Q: What does ωB97X-D3(BJ) give for the transition state of the gas-phase ligand exchange SnH(CH3)3 + AlH3 → SnH2(CH3)2 + AlH2(CH3) (singlet path)?
A: The Al-C distance (forming bond) is 2.08 Å and the Al-C Mayer bond order (forming bond) is 0.69.

Q: What does ωB97X-D3(BJ) give for the reactant complex of the gas-phase ligand exchange Ti(CH3)2Cp2 + AlCl3 → Ti(CH3)Cp2Cl + Al(CH3)Cl2 (singlet)?
A: The Al-C distance (bond that the reaction forms) is 2.11 Å and the Al-C Mayer bond order (bond that the reaction forms) is 0.62.